Within r2SCAN, monoclinic Cu₃Al₅ in No. 12 is found to have an average volume per atom of 13.9 Å³/atom.